{"formula": "c-BN", "case": "silicon–vacancy complex (SiB–VN), charge 0, spin 1, about C3v symmetry, nucleus: B with 4 N at 1.56 to 1.58 Å, 4.66 Å from the atom with the most spin, mean of 3 alike", "xc": "PBEsol on HSE06 geometries", "isotropic hyperfine parameter a for ¹¹B [MHz]": 3.00, "b(¹¹B) (A∥ = a + 2b) [MHz]": 0.54, "¹¹B quadrupolar coupling constant C_Q [MHz]": 0.14, "Voronoi atomic spin population ρ [electrons]": 0.006}